First-principles data

Formula, Space group, System, Method, Remark, Result
PbCdSTe, Cm, -, PET-MAD-S 1.6 (machine-learned potential), -, formation energy -0.55 eV per atom
Nb2WB6, R-3m, -, PET-OMat-S (machine-learned potential), -, formation energy -0.48 eV per atom
KTlS5, Cm, in the unit cell of RbTlS5, LDA, -, calculated smallest direct gap 1.380 eV
ordered Cd0.2Hg0.8Se0.6Te0.4, Cm, -, r²SCAN+D3(BJ)-ATM+SOC, doubtful: it includes the strain energy of another functional's geometry, formation energy -0.31 eV per atom